Calculated properties

With RPBE on r2SCAN+rVV10 geometries, we obtain for one Fe atom on a perfect GaS monolayer without a substrate (remark: not checked against measurements; a trap on the path costs more to leave) a barrier to pass through the sheet from where it lands of 0.02 eV. With r2SCAN+rVV10, we obtain for the reaction N-H* + AlMe2Cl → N-AlMeCl* + CH4 (first ligand exchange) on AlN(10-10) surface terminated by one NH2 per top-layer Al and one H per top-layer N (0.93 nm² surface cell) a zero-point correction to the activation barrier (from the adsorbed state) of -0.10 eV, a zero-point correction to the transition-state energy (relative to the separated reactants) of -0.02 eV, a zero-point correction to the adsorption energy before reaction of 0.08 eV and a zero-point correction to the reaction energy (from the separated reactants to the separated products) of 0.04 eV. With RPBE//rev-vdW-DF2, we obtain for the reaction Ru(dmbd)(CO)3* + O* → Ru(CO)3* + CH3C(CH2)C(CH2)(CH3)O* on Ru(0001) (dmbd: 2,3-dimethylbutadiene) (remark: this method puts whole depositions too far uphill; a ligand is bound by another atom than usual) a reaction energy (each species adsorbed separately) of 0.66 eV. Calculations on an O atom (bonded to 1 In, 1 Ga and 2 Zn at 1.88 to 2.23 Å) in amorphous-phase InGaZnO4 (melt-quench model no. 3, without defects) with LAK on r2SCAN geometries (remark: such values missed their lab check; a learned potential made the glass) yield a quadrupole coupling C_Q of ¹⁷O of -2.87 MHz. With RPBE//rev-vdW-DF2, we obtain for CH2NC(CH2)N* → CH2CN* + CH2N* on Si-terminated NiSi2(111) an activation barrier from the adsorbed reactant of 0.48 eV. With HISS, we obtain for self-trapped holes (a peroxide at charge +2) in amorphous In-Ga-Zn oxide (In:Ga:Zn = 3:2:1) (mean over sites at the top of the valence band) (remark: a learned potential made the glass; not checked against measurements, and a related check on crystals missed) a transition level below conduction band (+2/0) of 2.03 eV and a transition level above valence band (+2/0) of 1.34 eV. Calculations on an O atom (bonded to 1 H at 1.03 Å and 1 Si at 1.58 Å with an angle of 126°; bonded to the added H; 1.5 Å into the amorphous SiO2 from the interface at the C face (000-1) of 4H-SiC) at interstitial H (charge -1; 0.7 Å into the amorphous SiO2 from the interface at the C face (000-1) of 4H-SiC) in a stack of N-incorporated SiO2 on the polar surfaces of 4H-SiC with PBEsol ΔSCF on HSE06 geometries (remark: atoms' shifts narrowly missed their lab check; one small model of the interface; the H stays a proton, with its electrons on the stack's own atoms) yield a core-level O 1s binding-energy shift (relative to the same atom without the defect) of -1.69 eV, an initial-state part of the O 1s shift (relative to the same atom without the defect) of -2.18 eV and a final-state (screening) part of the O 1s shift (relative to the same atom without the defect) of 0.49 eV. Calculations on a Zr–vacancy defect pair (Zr_Si–V_O) in alpha-quartz SiO2 (charge -1, spin 1/2, about C1 symmetry, nucleus: O with 2 Si at 1.59 to 1.68 Å, 3.81 Å from the atom with the most spin) with r2SCAN on HSE06 geometries (remark: in a test radical the isotropic part was over 25% off the all-electron value) yield an isotropic ¹⁷O hyperfine coupling a of -21.1 MHz and an axial ¹⁷O hyperfine coupling b (A∥ = a + 2b) of -2.01 MHz. With transition-state theory on r2SCAN+rVV10, we obtain for a single Cu adatom on Cu(100) with a 3:1 Cu:Zr mixed surface layer (remark: not checked against measurements; a lower route may have been missed; the adatom is metastable, as it's lower once it enters or rearranges the surface; the adatom is partly embedded, or the surface buckles under it; the added element's arrangement is assumed) a rate per path of hopping in the easiest direction (25 °C) of 72 s⁻¹, a rate per path of hopping in the easiest direction (100 °C) of 12000 s⁻¹, a rate per path of hopping in the easiest direction (250 °C) of 3.8e+06 s⁻¹ and a rate per path of hopping in the easiest direction (400 °C) of 9.5e+07 s⁻¹. Calculations on the reaction Si-H* + Ru(EtCp)2 → Si-Ru(EtCp)* + EtCpH (Ru(EtCp)2 = bis(ethylcyclopentadienyl)ruthenium) at a full inhibitor layer of (dimethylamino)trimethylsilane (bound by SiMe3(NMe2) + H* → SiC3H9* + C2H7N; 3.4 per nm²) on OH/H-terminated Si(100)-(2×1) (one of each per dimer, all OH on the same side of the dimer row) (1.18 nm² supercell) with ωB97M-V//r2SCAN+rVV10 (remark: not checked against measurements; from a constrained structure, not a true saddle) yield a transition-state energy (relative to the separated reactants) of 7.10 eV. Calculations on the gas-phase dissociative electron attachment e⁻ + InH2(OiPr) → InH(OiPr)⁻ + H with B2GP-PLYP-D3(BJ)//ωB97X-D3(BJ) (remark: not checked against measurements) yield a thermochemical threshold energy at 0 K of 0.99 eV. Calculations on gaseous WF4Cl⁺ (singlet, cation of: chlorotetrafluorotungsten) with ωB97X-D3(BJ) yield a Hirshfeld charge on the W atom of 1.12 e, a Hirshfeld charge on each F atom of -0.08 e and a Hirshfeld charge on the Cl atom of 0.21 e.